Calculated properties

amorphous TaB2 with one added Y atom, optimized from starting points in the largest free-volume pockets, avg. over sites | r²SCAN (remark: a learned potential made the glass) | Bader charge of Y at the transition state of the easiest hop 1.49 e | Bader atomic volume of Y at the saddle point of the lowest-barrier jump 13.2 Å³ | magnetic moment of Y at the saddle point of the jump with the lowest migration barrier 0 μ_B | distance from Y to its nearest atom at the easiest hop's saddle 2.33 Å